The (11-20) surface of La3N2S in P-3m1 (9.5 Å film) was studied in DFT (PBEsol), where its specific surface energy equals 1.20 J m⁻².
The (100) surface of MgAg2GeS4 in I-4 (8.5 Å film) was studied in vdW-DF3-opt2 (remark: doubtful: it includes the strain energy of another functional's geometry), where its specific surface energy equals 0.71 J m⁻².
the tetragonal PdCs₂H₄ (100) surface in P4₂/mnm (15.3 Å thick film) was studied in r2SCAN meta-GGA, where its specific surface energy equals 0.18 J m⁻².
the orthorhombic Al₂AuTi₃ (100) surface in Cmmm (7.8 Å thick film) was studied in DFT (PBEsol), where its specific surface energy equals 1.89 J m⁻².
Within SevenNet-l3i5 (machine-learned potential), the trigonal In₂Te (0001) surface in P3̄m1 (11.0 Å thick film) is found to have a specific surface energy of 0.13 J m⁻².
the trigonal Ga₂Cu₃NiHf₂ (112̄0) surface in P3m1 (10.3 Å thick film) was studied in r2SCAN+rVV10, where its specific surface energy equals 2.26 J m⁻².
Within HISS, the hexagonal Ni₃La₂Ge (112̄0) surface in P6̄m2 (4.1 Å thick film) (remark: doubtful: it includes the strain energy of another functional's geometry) is found to have a specific surface energy of 1.27 J m⁻².
Within HSE06 hybrid DFT, the tetragonal HfAsP (100) surface in P4/nmm (7.2 Å thick film) (remark: doubtful: it includes the strain energy of another functional's geometry) is found to have a specific surface energy of 1.55 J m⁻².